At the rev-vdW-DF2 level, CO2 adsorbed on Ru(10-11) shows a shortest interfacial O–Ru bond, adsorbate O to surface Ru of 2.13 Å, a shortest interfacial C–Ru bond, adsorbate C to surface Ru of 2.02 Å and a d_max(O-C) within the adsorbate of 1.36 Å.